Within G0W0@r²SCAN (with r²SCAN's spin-orbit coupling added), AsBePSi [#9] is found to have a theoretical min. direct gap (G0W0, incl. SOC) of 1.93 eV and a theoretical G0W0+SOC direct–fundamental gap difference of 0.00 eV. KLaO8SrV2 [#160] was studied in G0W0@r²SCAN (with r²SCAN's spin-orbit coupling added), where its theoretical min. direct gap (G0W0, incl. SOC) equals 5.80 eV and its theoretical G0W0+SOC direct–fundamental gap difference equals 0.24 eV. ordered Cs0.5Na0.5Sn0.25Si2.75As2.5P0.5 [#6] was studied in G0W0@r²SCAN (with r²SCAN's spin-orbit coupling added), where its theoretical min. direct gap (G0W0, incl. SOC) equals 2.32 eV and its theoretical G0W0+SOC direct–fundamental gap difference equals 0.00 eV. Within G0W0@r²SCAN (with r²SCAN's spin-orbit coupling added), Ag2Cl4HfI2 [#13] is found to have a theoretical min. direct gap (G0W0, incl. SOC) of 3.03 eV and a theoretical G0W0+SOC direct–fundamental gap difference of 0.00 eV. Within G0W0@r²SCAN (with r²SCAN's spin-orbit coupling added), the mercury zinc telluride HgZn2Te3 [#9] is found to have a theoretical min. direct gap (G0W0, incl. SOC) of 1.30 eV and a theoretical G0W0+SOC direct–fundamental gap difference of 0.00 eV. Within G0W0@r²SCAN (with r²SCAN's spin-orbit coupling added), GaAsO4 [Cmcm] is found to have a theoretical min. direct gap (G0W0, incl. SOC) of 5.09 eV and a theoretical G0W0+SOC direct–fundamental gap difference of 0.13 eV. lead monoxide [#39] was studied in G0W0@r²SCAN (with r²SCAN's spin-orbit coupling added), where its theoretical min. direct gap (G0W0, incl. SOC) equals 3.08 eV and its theoretical G0W0+SOC direct–fundamental gap difference equals 0.29 eV. Within G0W0@r²SCAN (with r²SCAN's spin-orbit coupling added), HfTiMoO7 [P21/m] is found to have a theoretical min. direct gap (G0W0, incl. SOC) of 3.91 eV and a theoretical G0W0+SOC direct–fundamental gap difference of 0.00 eV. Se4Te2W3 [#63] was studied in G0W0@r²SCAN (with r²SCAN's spin-orbit coupling added), where its theoretical min. direct gap (G0W0, incl. SOC) equals 1.49 eV and its theoretical G0W0+SOC direct–fundamental gap difference equals 0.39 eV. Mg4V2O9 [P-3c1] was studied in G0W0@r²SCAN, where its theoretical min. direct gap (G0W0, incl. SOC) equals 3.95 eV and its theoretical G0W0+SOC direct–fundamental gap difference equals 0.04 eV. Within G0W0@r²SCAN (with r²SCAN's spin-orbit coupling added), rhombohedral caesium germanium bromide is found to have a theoretical min. direct gap (G0W0, incl. SOC) of 1.94 eV and a theoretical G0W0+SOC direct–fundamental gap difference of 0.00 eV. Th3SbN3 [P42/mnm] was studied in G0W0@r²SCAN (with r²SCAN's spin-orbit coupling added), where its theoretical min. direct gap (G0W0, incl. SOC) equals 1.52 eV and its theoretical G0W0+SOC direct–fundamental gap difference equals 0.44 eV. monoclinic lead(II) chromate was studied in G0W0@r²SCAN (with r²SCAN's spin-orbit coupling added), where its theoretical min. direct gap (G0W0, incl. SOC) equals 3.47 eV and its theoretical G0W0+SOC direct–fundamental gap difference equals 0.06 eV. Within G0W0@r²SCAN (with r²SCAN's spin-orbit coupling added), the zinc beryllium selenide ZnBe3Se4 [#121] is found to have a theoretical min. direct gap (G0W0, incl. SOC) of 4.03 eV and a theoretical G0W0+SOC direct–fundamental gap difference of 0.00 eV. As2LiNaSrZn [#156] was studied in G0W0@r²SCAN (with r²SCAN's spin-orbit coupling added), where its theoretical min. direct gap (G0W0, incl. SOC) equals 0.77 eV and its theoretical G0W0+SOC direct–fundamental gap difference equals 0.00 eV. Within G0W0@r²SCAN (with r²SCAN's spin-orbit coupling added), AgLiSnTe4Zn [#82] is found to have a theoretical min. direct gap (G0W0, incl. SOC) of 1.44 eV and a theoretical G0W0+SOC direct–fundamental gap difference of 0.00 eV.